DFT results

| Formula | Space group | System | Method | Mean atomic volume [Å3/atom] |
|---|---|---|---|---|
| Cd2OS | P4/mmm, #123 | -0.5% biaxial strain in the (110) plane | PBE | 17 |
| As2B3Ga2N3 | Cm, #8 | - | PET-MAD-S 1.6 (machine-learned potential) | 11 |